A full inhibitor layer of butyltrihydroxysilane (bound by Si(nBu)(OH)3 + NH2* → SiC4H11O3* + NH3) on amorphous Si3N4 with 4.3 NH2 and 4.3 NH per nm² (1.16 nm² cell, 3.4 molecules per nm²) was studied in rev-vdW-DF2//r²SCAN+rVV10 (remark: r2SCAN+rVV10 missed its lab check on layers' densities and losses; one patch of a glass that a learned potential made; the slab has a lower form), where its mean reaction energy per molecule equals -1.42 eV and its reaction energy of putting back the most weakly held molecule equals -1.49 eV.